DFT results

iron trialuminide in P4₂/mnm was studied in DFT-r2SCAN, where its cell volume per atom equals 15.2 Å³/atom.